Calculated properties

| Compound | Case | Functional | Remark | Result |
|---|---|---|---|---|
| short-circuited Ru(0001)/Pca2_1-Hf₀.₅Zr₀.₅O₂(111)/Ru(0001) heterostructure | 6 cation planes thick, ordered alloy, hcp Ru strained to fit the film, abrupt single-domain model, polarization counted from cubic fluorite, polarized from bottom to top, with one O vacancy just under cation plane 3 from the bottom (by its place in the cubic fluorite), on a site that is fourfold in the bulk, one per 45 Å², neutral cell | PBEsol on r2SCAN+rVV10 geometries | not checked against measurements | uncorrected E_form per vacancy with μ set by O₂ at 0 K 6.07 eV |
| amorphous In-Zn oxide (In:Zn = 1:2) | In atom (bonded to 6 O at 2.14 to 2.27 Å) (the higher in coupling of 2 such), defect-free, quenched sample 2 | r2SCAN with semicore states | such values missed their lab check, which had only other elements; a learned potential made the glass | ¹¹⁵In nuclear quadrupole coupling constant (C_Q) 121 MHz |
| the reaction AlH(N(CH3)3)* → AlH* + N(CH3)3* on Al-terminated Al3Ta(110) | - | harmonic transition-state theory on r2SCAN+rVV10//rev-vdW-DF2 | the same calculation in rev-vdW-DF2 missed its lab check on barriers | log10(k_f/s⁻¹) at 200 °C 4.8; log10(k_f/s⁻¹) at 300 °C 6.3; log10(k_f/s⁻¹) at 400 °C 7.4; log10 of the reverse reaction rate per site in s⁻¹ at unit coverages and 300 °C 8.3 |
| Ga dangling bond (back-bonds to two As and one O) near Al₂O₃ on In₀.₅Ga₀.₅As(001) with a cation-terminated surface | 0.5 Å into the In0.5Ga0.5As from interface 2, the lower cation-terminated (001) face of In0.5Ga0.5As against Al2O3, total charge 0, reaction: Ga-H + H2O → Ga-OH + H2 | HISS | one path at one site in one model; an end point may not be fully relaxed; the path dips below its end; the products have a lower arrangement; not checked against measurements | energy of the final state with respect to the neutral passivated site alone and a free H₂O molecule 0.12 eV |